Calculated properties

MoWO6 (Cmm2) by PBEsol (remark: doubtful: the cell and its end members may not have kept one structure) -> energy relative to the composition-weighted average of WO3 and MoO3 in their P-421m forms 3.530 meV/atom